Computed values

| formula | space group | case | functional | remark | result |
|---|---|---|---|---|---|
| layered hexagonal GaN co-doped with 8.33 cat% Mg and 4.17 cat% Ta, held flat | - | zero external stress, random alloy modelled by one Ga42Mg4Ta2N48 SQS | HSE06 on r2SCAN+rVV10 geometries | this method missed its lab check | calculated band gap (counting any defect levels) 2.66 eV |
| alpha-quartz SiO2 | - | P(Si)–Ga(Si), lowest-energy configuration for each charge state | DFT (r2SCAN) | not checked against measurements | lowest principal value of the elastic dipole (positive if it expands the crystal) (charge 0) -2.7 eV; middle principal value of the elastic dipole (positive if it expands the crystal) (charge 0) -0.3 eV; highest principal value of the elastic dipole (positive if it expands the crystal) (charge 0) 3.9 eV |
| pristine (0001) facet of α-phase Al2O3 | - | surface Al atom (bonded to 4 O, and to Cl of the adsorbate; 0.8 Å above the adsorbate-free surface's top heavy atom) beside reacted WOCl4 (split into Cl2OW (on Al and O) and 2 × Cl (on Al)), adsorbate coverage of 0.73 per nm² | PBEsol ΔSCF on r2SCAN+rVV10 geometries | its lab check passed, but had no case like this; other products may be lower | core-level Al 2p3/2 binding-energy shift (relative to the substrate's own line) 0.12 eV |
| HBr/Si(100) at a coverage of 6.8 HBr per nm², starting from the clean p(2×2) buckled-dimer surface | - | removal of one surface atom as SiBr3(g), in-plane supercell area: 1.18 nm2 | r2SCAN+rVV10 | not checked against measurements; a rebuilt layer, which a real surface needn't reach; an upper bound | removal energy (at the easiest site found, with any ligands taken from the surface) 3.00 eV |
| selenium-doped cubic BN (space group F-43m), 1.56% N-site substitution, 1.3×10²¹ cm⁻³ | - | non-SOC calculation, ordered array of neutral impurities, host at its undoped r2SCAN lattice constants | DFT (r2SCAN) | not checked against measurements | number of free electrons per dopant 1 |
| GaF3 (amorphous) | - | reaction Ga(C2H5)* + 2 F* → Ga vacancy + GaF2(C2H5)(g) at a top Ga atom (originally bonded to 5 F), in-plane supercell area: 1.39 nm2 | rev-vdW-DF2//r2SCAN+rVV10 | not checked against measurements; one site of one small amorphous model | desorption energy of the etch product 2.76 eV |
| a-InZnO (In:Zn = 1:5) | - | O atom (bonded to 1 In and 3 Zn at 1.95 to 2.18 Å), no defects, quench #4 | LAK on r2SCAN geometries | such values missed their lab check; a learned potential made the glass | quadrupole coupling C_Q of ¹⁷O 0.48 MHz |
| amorphous In-Ga-Zn oxide (In:Ga:Zn = 3:1:2) | - | In atom (bonded to 6 O; 3.95 Å from the defect) at interstitial H (charge -1; as a hydroxyl; nearest metals In at 2.5 Å, In at 2.6 Å, Zn at 2.6 Å, Zn at 2.7 Å and Zn at 2.7 Å) | DFT (r2SCAN) | such values missed their lab check, which had only other elements; a learned potential made the glass; metals trap two of the electrons, and in HSE06 such forms are almost never as stable as charge +1; includes a lasting rearrangement of the glass | quadrupole coupling C_Q of ¹¹⁵In -152 MHz; field-gradient asymmetry η 0.64 |
| monoclinic ZrO2 | P21/c | Co on Zr's site, charge +1, spin 2, about C1 symmetry, nucleus: O with 1 Co at 2.02 Å and 3 Zr at 2.17 to 2.51 Å, 2.02 Å from the atom with the most spin | r2SCAN on HSE06 geometries | a lower, rearranged state exists; the ground state is unsure | quadrupole coupling eQVzz/h of ¹⁷O -4.45 MHz; net spin on the atom (in its Voronoi cell) 0.007 electrons |
| hexagonal BN | - | N(B)–B(N), at the measured lattice, charge 0, C1 but nearly Cs symmetry, local vibrational mode: the only one, shared by the defect's B and N | DFT (r2SCAN) | - | harmonic wavenumber 1693 cm-1; harmonic wavenumber (96-site cell, one k-point) 1695 cm-1; harmonic wavenumber (¹⁵N in place of ¹⁴N at the defect's N) 1670 cm-1; harmonic wavenumber (¹⁰B in place of ¹¹B at the defect's B) 1735 cm-1 |
| a-GaZnO (Ga:Zn = 1:5) | - | O atom (bonded to 1 Ga and 2 Zn; 3.64 Å from the defect) at interstitial H (charge +1; as a hydroxyl; nearest metals Zn at 2.3 Å, Zn at 2.4 Å, Zn at 2.4 Å, Ga at 2.6 Å and Zn at 3.1 Å) | HSE06 on r2SCAN geometries | such values missed their lab check; a learned potential made the glass; includes a lasting rearrangement of the glass | quadrupole coupling C_Q of ¹⁷O 4.86 MHz |
| polar orthorhombic (Pca21) Hf0.5Zr0.5O2 with Y on 12.5% of the cation sites and compensating vacancies on 3.12% of the O sites | - | clamped to the polar phase's (111) plane at +2% biaxial strain, in its own lowest orientation, one quasi-random Hf14Zr14Y4O62 cell | r2SCAN+rVV10 | not checked against measurements; the polar phase is strongly distorted; the best-oriented polar phase is strongly distorted | energy relative to the polar Pca21 film 0.0 meV per formula unit |